{"compound": "Cs₆GaSb₃(001) surface", "space_group": "P2₁/m", "system": "top layer Cs, then Cs and Sb, from the bulk band edges", "method": "r²SCAN+rVV10", "ionization potential [eV]": 1.87}
{"compound": "CsCl-type CsI", "space_group": "Pm-3m", "system": "(211) surface, ending in CsI over CsI, from the bulk band edges", "method": "r²SCAN+rVV10", "ionization potential [eV]": 5.45, "experimental value": "CsI (Pm-3m): ionisation energy = 6.4 eV (photoemission threshold)"}
{"compound": "Tl₃AsO₄(11-20) surface", "space_group": "P6₃", "system": "top layer Tl, then TlO, from the bulk band edges", "method": "DFT-r2SCAN", "ionization potential [eV]": 5.52}
{"compound": "CaAsO₃(001) surface", "space_group": "P-1", "system": "top layer AsO₂, then As, from the bulk band edges", "method": "DFT-HSE06", "ionization potential [eV]": 7.59}